Computed values

Crystal & Symmetry & Method & Result \\
\hline
PbBrF & Pnma & r²SCAN & mass density 7.16 g/cm³; atomization energy per atom 3.52 eV atom⁻¹ \\
Ba2Sr4Ge3N4 & Ccce & r²SCAN & mass density 4.49 g/cm³; E$_{hull}$ (compound itself excluded from the hull) 57 meV/atom; atomization energy per atom 3.95 eV atom⁻¹; total density of states (TDOS) at E$_F$ 0.26 per eV per atom \\
CsNaCaI4 & Pnma & r²SCAN & mass density 3.88 g/cm³; atomization energy per atom 3.00 eV atom⁻¹ \\
CuAg2Zn3 & P4/mmm & r²SCAN & mass density 9.06 g/cm³; E$_{hull}$ (compound itself excluded from the hull) 26 meV/atom; atomization energy per atom 2.39 eV atom⁻¹; total density of states (TDOS) at E$_F$ 0.24 per eV per atom \\